Computed values

According to DFT-HSE06, MoNbTaW (P4_222, #93) has a computed band gap of 0.00 eV.
At the DFT-r2SCAN level, AgCo2Zr2 (Immm, #71) shows a computed band gap of 0.00 eV.